## Ti<sub>2</sub>MnIr<sub>2</sub>AuAl<sub>2</sub> [P-4m2, no. 115]
r2SCAN meta-GGA results
interband contribution to ε<sub>2</sub> at 3 eV: 21
interband contribution to ε<sub>2</sub> at 5 eV: 12

## LaAgIn2 [I4/mmm]
r2SCAN meta-GGA results
interband contribution to ε<sub>2</sub> at 0.5 eV: 65
interband contribution to ε<sub>2</sub> at 0.75 eV: 54
interband contribution to ε<sub>2</sub> at 1 eV: 59
interband contribution to ε<sub>2</sub> at 1.25 eV: 41
interband contribution to ε<sub>2</sub> at 1.5 eV: 31
interband contribution to ε<sub>2</sub> at 2 eV: 17

## α-MgPd<sub>3</sub>
r2SCAN meta-GGA results
interband contribution to ε<sub>2</sub> at 3 eV: 10
interband contribution to ε<sub>2</sub> at 5 eV: 4.8

## YMnIr [Imma, no. 74]
r2SCAN meta-GGA results
interband contribution to ε<sub>2</sub> at 3 eV: 16
interband contribution to ε<sub>2</sub> at 5 eV: 8.5

## BaPt<sub>2</sub>O<sub>4</sub> [I4<sub>1</sub>/a, no. 88]
r2SCAN meta-GGA results
interband contribution to ε<sub>2</sub> at 3 eV: 1.5
interband contribution to ε<sub>2</sub> at 5 eV: 3.7

## CuGeTe<sub>4</sub> [C2/m, no. 12]
r²SCAN+rVV10 results
interband contribution to ε<sub>2</sub> at 3 eV: 7.3
interband contribution to ε<sub>2</sub> at 5 eV: 4.2

## CoIn [P6/mmm, no. 191]
r2SCAN meta-GGA results
interband contribution to ε<sub>2</sub> at 0.5 eV: 32
interband contribution to ε<sub>2</sub> at 0.75 eV: 22
interband contribution to ε<sub>2</sub> at 1 eV: 28
interband contribution to ε<sub>2</sub> at 1.25 eV: 33
interband contribution to ε<sub>2</sub> at 1.5 eV: 28
interband contribution to ε<sub>2</sub> at 2 eV: 18

## HfNi<sub>4</sub>Al [F-43m, no. 216]
r2SCAN meta-GGA results
interband contribution to ε<sub>2</sub> at 0.5 eV: 117
interband contribution to ε<sub>2</sub> at 0.75 eV: 49
interband contribution to ε<sub>2</sub> at 1 eV: 45
interband contribution to ε<sub>2</sub> at 1.25 eV: 36
interband contribution to ε<sub>2</sub> at 1.5 eV: 24
interband contribution to ε<sub>2</sub> at 2 eV: 19